Calculated properties

compound, symmetry, case, theory, remark, result
cubic Laves phase Cr2Ti, -, "Hf_Cr defect, 1 in every 16 substituted", DFT-LDA, doubtful: it includes the strain energy of another functional's geometry, ΔE_sub 1.60 eV
MgLa2Cu2, P4/mbm, "(101) surface, 3.5 Å film", GGA-PBEsol, -, surface energy σ 1.15 J m-2
FrAsTeO6, "P312, No. 149", "neutral V_O defect, 27 atoms per supercell", SCAN+rVV10, -, calculated largest spacing between adjacent energy levels near the Fermi level 2.703 eV; calculated energy of the lowest unoccupied state relative to the highest occupied state 2.703 eV
Nd2CN2O2, P-3m1, "(10-11) surface, 6.2 Å film", GGA-PBEsol, -, largest single-site spin moment (m_max) 2.837 Bohr magnetons
Gd4PdGa12 intermetallic, "Im-3m, No. 229", "Sn_Ga defect (9-fold site), 1 in every 24 substituted", GGA-PBEsol, -, density of states within about 0.4 eV of the Fermi energy 0.417 states/eV per atom; largest single-site spin moment (m_max) 6.955 Bohr magnetons
Ba6Au3Sb2As, Immm, -, GGA-PBEsol, -, polycrystalline shear wave velocity 1.648 km/s; ΘD (elastic) 171.8 K
Cu5Si2S7, "C2, No. 5", "neutral S_i defect, 28 atoms per supercell", r²SCAN, -, maximum host-atom displacement 0.872 Å
CaGa3Al intermetallic, "I4mm, No. 107", "(100) slab, film 13.0 angstroms in thickness", LDA+SOC, -, workfunction 4.10 eV